crystal & space group & system & experiment & method & remark & result \\
\hline
Ca2Rh3Zn & R-3m & - & - & PET-MAD-S 1.6 (machine-learned potential) & - & volume 17.6 Å³/atom \\
Zn4AuCu & P4/mmm & - & - & r2SCAN+rVV10 & - & volume 13.8 Å³/atom \\
CSe & Pnma & P = 0.5 GPa & - & HSE06+D3 & without LO-TO splitting & highest zone-center phonon 1103 cm-1 \\
Al5As3Sb2 & Imm2 & (001)-plane biaxial strain: +3%, cell clamped out of plane & - & r2SCAN0 & - & theoretical smallest direct gap 2.404 eV \\
Ba2Pd3 & Immm & - & - & HSE06 & - & density of states within about 0.2 eV of the Fermi level 0.191 states/eV per atom \\
Ca2Pt3Ag & R-3m & at the lattice parameters of Ca2Pt3Cu & - & r2SCAN+SOC & - & density of states within about 0.2 eV of the Fermi level 0.550 states/eV per atom \\
InAl2NAs2 & Imm2 & - & - & PET-MAD-S 1.6 (machine-learned potential) & - & volume 19.7 Å³/atom \\
Ba2AuP & R3m & - & - & PBEsol & - & transverse speed of sound in a polycrystal 1.522 km/s; elastic Debye temperature 154.8 K \\
TaNO & I4_1md & - & - & rev-vdW-DF2 & - & formation energy -2.02 eV/atom \\
NiPtAl2 & P4/mmm & +1.6% uniaxial deformation along [001], cell otherwise fixed & - & HSE06 & - & lowest optical phonon at the zone centre (negative if imaginary) 82.63 cm⁻¹ \\
zinc-blende cadmium(II) selenide & - & - & band gap 1.7 eV (sphalerite, 300 K, direct) & r2SCAN & - & theoretical band gap 1.02 eV \\
TiAlH6 & R-3 & on the lattice of CrAlH6 & - & HSE06 & doubtful: the run may have ended in a false, metastable or unconverged electronic or spin state & lowest optical phonon at the zone centre (negative if imaginary) -1289 cm⁻¹ \\